Calculations on the MoPt2-type Ni2V (001) surface (film thickness 11.3 Å) with r²SCAN+rVV10 (remark: doubtful: it includes the strain energy of another functional's geometry) yield a surface energy of 3.31 J/m².